Calculated properties

Compound; Case; Functional; Remark; Tantalum-181 axial hyperfine constant (A∥ − a)/2 [MHz]
β-Si3N4; Ta_i center, charge -2, spin 1/2, about C1 symmetry, nucleus: Ta with 5 N at 2.39 to 2.69 Å and 3 Si at 2.46 to 2.70 Å, part of the defect and with the most spin; PBEsol on HSE06 geometries; "transition-metal guests' couplings missed their lab check; a lower, rearranged state exists; the orbital term is left out, and may be large; the isotropic part lacks core polarization"; -21.5